Compound & Symmetry & System & Theory & Remark & Result \\
\hline
Ra2ScSbO6 & Fm-3m & Ti substituting for Sc, 1 in 4 & r2SCAN+rVV10 & - & ΔE$_{sub}$ 2.87 eV \\
HfMgNiZn & F$\bar{4}$3m, #216 & - & r2SCAN & - & lattice parameter along the a axis 6.310 Å \\
Hf$_5$N$_5$Sc & P$\bar{1}$, #2 & - & LDA & - & DOS near E$_F$ (about ±0.4 eV) 0.329 states/eV per atom \\
O$_3$SrZn$_2$ & Immm, #71 & Hg$_{\mathrm{Zn}}$ defect, site fraction 1/18 & PBEsol0+SOC & - & computed largest gap near E$_F$ 3.280 eV; computed electronic gap between occupied and empty levels 3.280 eV \\
HfMn$_4$Ti & F$\bar{4}$3m, #216 & Hf$_{\mathrm{Ti}}^{×}$ defect, 24 atoms per supercell & r2SCAN & doubtful & DOS near E$_F$ (about ±0.4 eV) 0.808 states/eV per atom; spin polarization around the Fermi energy 46.42 %; net spin magnetic moment per cell 17.9 μB; maximum site-projected spin moment 1.741 μB \\
Mn$_2$ZnZr$_3$(110) & P4/mmm, #123 & 4.5 Å thick film & r2SCAN+SOC & - & work function 3.97 eV \\
AgSr$_8$Zn & Cmmm, #65 & - & r2SCAN & - & mean atomic volume 44.8 Å³ per atom \\
C14 Laves phase ScTc2 & P63/mmc & neutral Sc vacancy, 36-atom cell, Sc-rich & r2SCAN & - & ΔE$_f$ 4.40 eV \\
CuMgP(10$\bar{1}$0) & P$\bar{6}$2m, #189 & 16.3 Å thick film & BEEF-vdW & - & work function 3.34 eV \\
AgAl$_2$SiSr(010) & Imm2, #44 & 4.4 Å thick film & r2SCAN & - & work function 3.45 eV \\
Al$_2$FeSc(110) & P4/mmm, #123 & 4.1 Å thick film & PBEsol & - & work function 4.00 eV \\
MgNi$_4$P$_2$(11$\bar{2}$0) & R$\bar{3}$m, #166 & 9.4 Å thick film & LDA & doubtful: it includes the strain energy of another functional's geometry & specific surface energy 1.80 J/m² \\